DFT results

RhTe3 (space group Pnnm) by r²SCAN+D4 => resistivity–mean free path product along the least favorable axis 53.4 10⁻¹⁶ Ω m², ratio of the highest to the intermediate plasma energy ħω_p 1.6